DFT results

r2SCAN run on rhombohedral VNbC2 in R-3m, #166 finished: density of states within about 0.2 eV of the Fermi energy = 0.492 states/eV per atom
PBEsol run on orthorhombic YRe2SiC in Cmcm, #63 finished: density of states within about 0.2 eV of the Fermi energy = 0.431 states/eV per atom
rVV10 run on rhombohedral AgAl in R-3m, #166 finished: density of states within about 0.2 eV of the Fermi energy = 0.294 states/eV per atom
WC run on VWN2 in R-3m, on the lattice of TiWN2 finished: density of states within about 0.2 eV of the Fermi energy = 0.825 states/eV per atom, Fermi velocity averaged over the Fermi surface = 4.381 10⁵ m/s, maximum local spin moment = 0.000 Bohr magnetons
PBEsol run on SrSnBi2 in I4/mmm, +0.8% uniaxial strain along [110] finished: density of states within about 0.2 eV of the Fermi energy = 0.593 states/eV per atom, strain energy per atom = 0.287 meV atom⁻¹, uniaxial stress σ (positive in tension) = 0.295 GPa
PW91 run on tetragonal Co2PdPtCu4 in P4mm, #99, +1.5% (001) biaxial strain finished: density of states within about 0.2 eV of the Fermi energy = 0.761 states/eV per atom, electron spin polarization in an energy window around E_F = -52.42 %, maximum local spin moment = 1.828 Bohr magnetons
PBE run on monoclinic InGa3N2As2 in Pm, #6 finished: density of states within about 0.2 eV of the Fermi energy = 0.126 states/eV per atom
revTPSS run on rhombohedral Hf4WC5 in R-3m, #166, +1% (0001) biaxial strain finished: density of states within about 0.2 eV of the Fermi energy = 0.200 states/eV per atom
rSCAN run on tetragonal PbSiGe2 in P-4m2, #115, (001) biaxial strain, ε_∥ = +1%, ε_⊥ = 0 finished: density of states within about 0.2 eV of the Fermi energy = 0.055 states/eV per atom
PBEsol run on rock-salt vanadium(IV) carbide in Fm-3m, #225 finished: density of states within about 0.2 eV of the Fermi energy = 0.542 states/eV per atom, Fermi velocity averaged over the Fermi surface = 4.827 10⁵ m/s
r2SCAN+rVV10 run on TaTe2, sheet finished: density of states within about 0.2 eV of the Fermi energy = 0.891 states/eV per atom, mean in-plane stiffness (2D Young's modulus) = 71.60 N/m
LDA run on orthorhombic Hf3Zr3Al2N2 in Amm2, #38, +3.6% (100) biaxial strain finished: density of states within about 0.2 eV of the Fermi energy = 0.552 states/eV per atom
PBEsol run on IrAg in Cmmm finished: density of states within about 0.2 eV of the Fermi energy = 1.023 states/eV per atom, Fermi velocity averaged over the Fermi surface = 4.003 10⁵ m/s
LDA run on tetragonal Ni4MnCu3 in I4/mmm, #139 finished: density of states within about 0.2 eV of the Fermi energy = 0.973 states/eV per atom, electron spin polarization in an energy window around E_F = -14.46 %, maximum local spin moment = 3.242 Bohr magnetons
revPBE run on ZrCuSi2 in P4/nmm finished: density of states within about 0.2 eV of the Fermi energy = 0.408 states/eV per atom
PBEsol run on L12 Co3Pt, at 5 GPa finished: density of states within about 0.2 eV of the Fermi energy = 1.214 states/eV per atom, Fermi velocity averaged over the Fermi surface = 3.328 10⁵ m/s, electron spin polarization in an energy window around E_F = -59.88 %, maximum local spin moment = 1.702 Bohr magnetons